r2SCAN meta-GGA run on N on C's site with added H near the interface of nitrided SiO2 on the polar faces of 4H-SiC, 3.8 Å into the 4H-SiC from interface 1, the Si face, (0001), of 4H-SiC against nitrided SiO2 (remark: one site in one model; shallow levels aren't counted; its depth differs with its charge) finished: trap charge state in equilibrium with EF at Ev of 4H-SiC = 2 e, defect charge state with the Fermi level at the conduction band edge of 4H-SiC = 0.00 e